Calculated properties

At the r²SCAN level, the copper gallium fluoride CuGaF4 (P-43m) (P = 4 GPa) shows a density of states N(E) averaged over approximately E_F ± 0.2 eV of 1.233 states/eV per atom.

According to rev-vdW-DF2, the lithium titanium bromide Li2TiBr6 (P-31m) has a volume of 25 A^3/atom.

According to r²SCAN, the W-Ir-Cu-Ni compound W2Ir4CuNi (P4/nmm) has a density of states N(E) averaged over approximately E_F ± 0.4 eV of 0.631 states/eV per atom.

At the AM05 level, CaSeF (C2/m) shows a lowest zone-centre optic mode frequency (negative when imaginary) of 33.99 cm^-1.

According to PET-MAD-S 1.6 (machine-learned potential), Fr2PdF6 (Fm-3m) has a G_VRH of 17.47 GPa, an E_Hill of 44.81 GPa, an elastic modulus C11 of 50.70 GPa, an elastic modulus C12 of 26.15 GPa, an elastic modulus C44 of 22.13 GPa and a Poisson's ratio (Voigt–Reuss–Hill average) of 0.282.

According to r²SCAN, the Mo-Co compound Mo8Co (I4/mmm) (remark: doubtful: two programs disagree under PBEsol) has a magnetization M of 0.3 Bohr magnetons per atom.

According to r2SCAN+rVV10, FrAgSnCl2F4 (C2) (biaxial ε_∥ = +1.6%, (001) plane) (remark: doubtful) has a harmonic mean of the directional hole effective masses of 6.094 m₀.

At the LAK level, the zirconium platinum germanide ZrPtGe (Pnma) shows a calculated bandgap energy of 0.0 eV.